Calculated properties

BaMg2P2O8 (space group P-3) / DFT (LDA) (remark: doubtful: it includes the strain energy of another functional's geometry) / energy of formation -3.0 eV/atom
Sc2Ag (space group I4/mmm) / DFT (PBEsol) / volume 21 Å³/atom
Cd5Hg2STe6 (space group Cm), -1.2% biaxial strain parallel to (001) / optPBE-vdW (remark: doubtful: the gap is so narrow that the bands may be crossed or inverted) / calculated band gap 0.1 eV
PtCuNi (space group P3m1) / EAM (force field) (remark: without LO-TO splitting) / top optical phonon 274 cm-1
AuSi6F5 (space group Cmcm) / DFT (LDA) (remark: doubtful: it relaxed to a cell whose proportions differ from the given one's by over 8%) / volume 19 Å³/atom
IrNi7 (space group Fm-3m), uniaxial strain ∥ [001]: +3% / MACE-MPA-0 (machine-learned potential) / energy relative to the unstrained cell 5.980 meV/atom / uniaxial stress, positive in tension 5.747 GPa
PdAgSn6 (space group R-3) / DFT (r2SCAN) / density of states within about 0.2 eV of the Fermi level 0.434 states/eV per atom
ScIn3C3 (space group P63/mmc), on the lattice of ScGa3C3 / DFT (r2SCAN) / hole mass (harmonic mean over directions) 0.281 m_e
Sn3Pt2S10 (space group P-3m1) / HSE06+D3(BJ) (remark: doubtful: it includes the strain energy of another functional's geometry) / energy of formation -0.6 eV/atom
Cr2Ga2SeS5 (space group Cm), ferromagnetically ordered / hybrid DFT (HSE06) (remark: doubtful: it includes the strain energy of another functional's geometry) / energy of formation -0.9 eV/atom
BeCuGaSe3 (space group Cc) / hybrid DFT (HSE06) / volume 20 Å³/atom
Rb2SeCl4Br2 (space group I4/mmm) / PET-OMat-S+D3(BJ) (machine-learned potential) / energy of formation -1.4 eV/atom